First-principles data

| compound | space group | theory | valence-band separation E_v1 − E_v2 [eV] |
|---|---|---|---|
| Br6CsHoIn2 | R3 | r2SCAN+rVV10 | 0.55 |
| AgC2LuO6 | C2/c | r²SCAN | 0.00 |
| C4H4Br4O4Pb3 | Pbcn | r2SCAN+rVV10 | 0.00 |
| C26H29HgNO3 | P1 | r2SCAN+rVV10 | 0.25 |
| GaH6Na3 | Cmc21 | r²SCAN | 0.50 |
| Br2Cs4FH | P2/m | r2SCAN+rVV10 | 1.44 |
| Rb2SrMgBr6 | P21/c | r2SCAN+rVV10 | 0.00 |
| BaS5Sn2 | Pccn | r2SCAN+rVV10 | 0.00 |